Compound, System, Method, Remark, +4/+3 transition level above the VBM of bixbyite In2O3 [eV]
substitutional C on the O site near the amorphous Al2O3/bixbyite In2O3(001) interface, depth into In2O3 (bixbyite) from interface 1: 2.5 Å, HSE, one site in one model; one charge is only metastable; includes a wider rearrangement of the stack; this method missed its lab check, 3.51